Computed values

Within HSE06 (partly with r2SCAN force constants) + T-matrix and Boltzmann transport, Nb_C in beta-silicon carbide (1E20 defects/cm3 of charge +1, Nb relaxes away from the ideal site, phonon scattering by carriers not included) (remark: the same calculation in r2SCAN missed its lab check on dopants that give free carriers; the defect's scattering is probably a little low; may not be converged in the phonon mesh; from a small supercell, whose images affect the defect strongly) is found to have a lattice thermal conductivity κ_L at 200 K of 219 W/m-K, a lattice thermal conductivity κ_L at 400 K of 136 W/m-K and a lattice thermal conductivity κ_L at 600 K of 103 W/m-K.

MoO2Cl2/monolayer WSe2, freestanding (0.66 intact molecules per nm²) was studied in r2SCAN+rVV10, where its shortest non-bonded adsorbate Mo to surface Se distance equals 3.72 angstrom, its largest change in Mo–O bond distance upon adsorption equals 0.005 angstrom and its largest change in Mo–Cl bond distance upon adsorption equals 0.003 angstrom.

An ordered monolayer of the thiol C11H24S (R-SH → RS* + ½ H2, R = undecyl) on bare W(110) (4.72 molecules per nm², 1 per cell) was studied in rev-vdW-DF2, where its n(gauche) for the tail bonds equals 0 per cell, its avg. no. of bonds to substrate equals 3 per molecule and its average length of the bonds between the molecule's sulfur and surface tungsten equals 2.50 angstrom.

Within rev-vdW-DF2, CHNH adsorbed on the Al-terminated (110) surface of γ-TiAl is found to have a r(C–N) within the adsorbate of 1.41 angstrom and a r(N–H) within the adsorbate of 1.02 angstrom.

Within RPBE, Cl substituting for Al at the metastable form of the coincidence interface of Al3Sc(111) with N-terminated wurtzite AlN(000-1) (A = 1.16 nm² per solute, coincidence lattice of 4:13 surface meshes, azimuthal rotation 13.9°, AlN strained by 3.2% and 3.2%) (remark: the same calculation in r2SCAN missed its lab check; an idealized interface, with no sites tried inside the AlN; the clean interface may be only metastable; the fracture surfaces are metastable; the conductor would break within itself first; includes a transfer of charge that parted faces wouldn't have) is found to have a Rice-Wang change in work of separation per solute atom, solute on the AlN fracture surface (negative if embrittling) of 0.09 eV.

Within ωB97X-D3(BJ), gaseous Nb(NtBu)(NEt2)3⁺ (doublet, cation of: (tert-butylimido)tris(diethylamido)niobium (TBTDEN)) is found to have a shortest Nb–N bond length (central atom to ligand) of 1.746 angstrom, a longest centre–ligand distance r_max(Nb–N) of 2.155 angstrom, a N-Nb-N bond angle (min.) of 97 ° and a ∠(N–Nb–N)_max of 121 °.

Within ωB97M-V without VV10//ωB97X-D3(BJ), gaseous Nb(NtBu)F3 (name: (tert-butylimido)trifluoroniobium) (remark: not checked against measurements) is found to have an isotropic static electronic polarizability of 14.4 Å3.

Within RPBE//r2SCAN+rVV10, the reaction H* + H* → H2(g) (recombinative desorption) at the two atoms of one dimer (Si-H and Si-H) on H-terminated Si(001)-(2×1) with one Sn atom in the nearest equivalent surface site not bonded to the reaction site (2.36 nm² supercell) (remark: not checked against measurements) is found to have a reaction energy to the separated products of 1.82 eV, a ΔE_r to the adsorbed product state, prior to desorption of 1.84 eV and a product desorption energy of -0.02 eV.